monoclinic hafnium dioxide, substitutional palladium impurity at the hafnium site, charge +1, spin 1/2, about C1 symmetry, nucleus: O with 3 Hf at 2.04 to 2.18 Å, 2.72 Å from the atom with the most spin
functional: HSE06
¹⁷O Fermi contact term: -10.0 MHz
¹⁷O anisotropic HFCC A_aniso (A∥ = A_iso + 2A_aniso): -9.05 MHz
electric quadrupole interaction constant eQV_zz/h of O-17: 1.42 MHz
η: 0.87
net spin within the atom's Voronoi cell: 0.051 electrons
spin-up minus spin-down s occupation in the atom's PAW sphere: 0.002 electrons